Computed values

compound	symmetry	method	result	observed
YAG (Y₃Al₅O₁₂)	Ia3̄d	DFT-r2SCAN	shear elastic modulus 113 GPa; Young's modulus E 283 GPa; Poisson's ratio σ 0.25; calculated density 4.55 g/cc; bulk modulus of elasticity 187 GPa; elastic anisotropy (universal index) 0.00	shear modulus = 112 GPa (garnet, single crystal, average from measured elastic constants, Brillouin scattering), Young's modulus = 280 GPa (garnet, 300 K), Poisson's ratio = 0.25 (garnet, single crystal, laser rod material), density = 4.55 g/cm³ (cubic, synthetic), bulk modulus = 185 GPa (garnet, single crystal)
Y₈CSe₃S₄	R3̄m	DFT-r2SCAN	mean imaginary dielectric constant ε₂ due to interband transitions at wavelengths of 800 to 2500 nm 22	-